Compound & Theory & Remark & Reaction energy without zero-point or thermal corrections [eV] & ΔG at 200 °C with each gas at 1 bar [eV] & ΔG at 300 °C with each gas at 1 bar [eV] & ΔG at 400 °C with each gas at 1 bar [eV] \\
\hline
reaction MoI4(gas) + 4/3 NH3(gas) ⟶ Mo(solid) + 2/3 N2(gas) + 4 HI(gas) & RPBE//rev-vdW-DF2 & this method missed its lab check, putting depositions too far uphill & 2.20 & 0.33 & 0.05 & -0.24 \\